Calculated properties

We ran r²SCAN on nickel segregated at the Ru(0001)∥Si-terminated 3C-SiC(111) coincidence interface (Γ = 1/0.76 atoms/nm², 4:3 interface supercell, twisted by 30°, SiC lattice strained 1.4% and 1.4%) (remark: not checked against measurements; an idealized interface, with no sites tried inside the SiC) and found that its fracture-surface segregation energy of a solute in Ru, from a bulk substitutional site to the Ru fracture surface, negative if bound is -0.44 eV.